{"formula": "NiPd₆Zn₂", "sg": "No. 69", "xc": "r²SCAN", "net moment [μB per atom]": 0.2}
{"formula": "Tl4PaU3S12", "sg": "Im-3m", "xc": "r²SCAN+rVV10", "net moment [μB per atom]": 0.0}
{"formula": "NaGaUCl₆", "sg": "No. 163", "xc": "r²SCAN+U", "net moment [μB per atom]": 0.2}
{"formula": "K2PuCl5", "sg": "Pnma", "xc": "r²SCAN+rVV10", "net moment [μB per atom]": 0.6}
{"formula": "RbCuMn2Cl7", "sg": "I-4m2", "xc": "r²SCAN+U", "net moment [μB per atom]": 0.8}
{"formula": "Eu3Ni6Si2", "sg": "Im-3m", "xc": "r²SCAN", "net moment [μB per atom]": 0.0}
{"formula": "Ti2CoIr9", "sg": "P4/mmm", "xc": "r²SCAN", "net moment [μB per atom]": 0.0}
{"formula": "Ac2CuRuO6", "sg": "I4/m", "xc": "r²SCAN+U", "net moment [μB per atom]": 0.0}
{"formula": "BiNi2O4", "sg": "Fd-3m", "xc": "r²SCAN+U", "net moment [μB per atom]": 0.5}
{"formula": "Rb₃La₂NpTe₆", "sg": "No. 12", "xc": "r²SCAN+rVV10", "net moment [μB per atom]": 0.3}
{"formula": "BaScSb", "sg": "P4/nmm", "xc": "r²SCAN+rVV10", "net moment [μB per atom]": 0.6}
{"formula": "Tl₃GdP₂S₈", "sg": "No. 4", "xc": "r²SCAN+rVV10", "net moment [μB per atom]": 0.5}
{"formula": "Cu₂Mn₃Ti(PO₄)₆", "sg": "No. 1", "xc": "r²SCAN+U", "net moment [μB per atom]": 0.1}
{"formula": "Rb₂Al(IO₃)₆", "sg": "No. 148", "xc": "r²SCAN", "net moment [μB per atom]": 0.0}
{"formula": "MnPd6Au12", "sg": "R-3", "xc": "r²SCAN", "net moment [μB per atom]": 0.0}
{"formula": "Na3CrNp2S6", "sg": "C2/m", "xc": "r²SCAN", "net moment [μB per atom]": 0.9}
{"formula": "CsCo2Se3", "sg": "Cmcm", "xc": "r²SCAN+rVV10", "net moment [μB per atom]": 0.0}
{"formula": "C₆H₄Cl₂N₂NiO", "sg": "No. 13", "xc": "r²SCAN+rVV10", "net moment [μB per atom]": 0.0}
{"formula": "Ce₂Y₂CI₅", "sg": "No. 12", "xc": "r²SCAN+rVV10", "net moment [μB per atom]": 0.0}
{"formula": "CrMn₂SnN", "sg": "No. 123", "xc": "r²SCAN", "net moment [μB per atom]": 0.0}
{"formula": "Mn₃FeTe₆", "sg": "No. 146", "xc": "r²SCAN", "net moment [μB per atom]": 0.7}
{"formula": "Li₂AgPuBr₈", "sg": "No. 2", "xc": "r²SCAN+rVV10", "net moment [μB per atom]": 0.0}
{"formula": "TaCoPd", "sg": "No. 63", "xc": "r²SCAN", "net moment [μB per atom]": 0.0}
{"formula": "C₆H₁₈Cl₄P₂W", "sg": "No. 14", "xc": "r²SCAN+rVV10", "net moment [μB per atom]": 0.0}
{"formula": "K₂TlSnBr₆", "sg": "No. 14", "xc": "r²SCAN+rVV10", "net moment [μB per atom]": 0.0}
{"formula": "MnRuAl₁₂", "sg": "No. 38", "xc": "r²SCAN", "net moment [μB per atom]": 0.0}
{"formula": "GdPuH2I4", "sg": "P-6m2", "xc": "r²SCAN+rVV10", "net moment [μB per atom]": 0.0}
{"formula": "KGdZnTe₃", "sg": "No. 63", "xc": "r²SCAN+rVV10", "net moment [μB per atom]": 0.0}
{"formula": "Zr₂VRh₅", "sg": "No. 55", "xc": "r²SCAN", "net moment [μB per atom]": 0.1}
{"formula": "Na₂NpF₈", "sg": "No. 139", "xc": "r²SCAN", "net moment [μB per atom]": 0.1}
{"formula": "Ba₂Cu₃AmO₆", "sg": "No. 123", "xc": "r²SCAN", "net moment [μB per atom]": 0.0}
{"formula": "Ca₂ZnRhO₆", "sg": "No. 14", "xc": "r²SCAN", "net moment [μB per atom]": 0.0}